We ran RPBE//rev-vdW-DF2 on breakdown of CHCH(C)O already adsorbed on molybdenum (111) into CHCHO* and adsorbed C and found that its E_a from the adsorbed reactant is 0.90 eV. When the reaction CH2C(C)NH2* → CHC(C)NH2* + H* on Co(0001) is calculated with r²SCAN+rVV10//rev-vdW-DF2 (remark: the same calculation in rev-vdW-DF2 missed its lab check), the E_a from the adsorbed reactant is 0.70 eV. We ran optB88-vdW//rev-vdW-DF2 on the reaction SiH3SiH2SiH2* → SiH3SiH2* + SiH2* on Si-terminated C54-TiSi2(111) (remark: the same calculation in rev-vdW-DF2 missed its lab check) and found that its E_a from the adsorbed reactant is 0.56 eV. We ran optB88-vdW//rev-vdW-DF2 on the reaction RuCp2* → Ru(Cp)* + (Cp)* on Ru/Si-terminated CsCl-type RuSi(110) (remark: the same calculation in rev-vdW-DF2 missed its lab check; the saddle is mainly another motion than the bond's breaking) and found that its E_a from the adsorbed reactant is 2.17 eV and its saddle-point energy with respect to the gaseous reactant is 1.50 eV.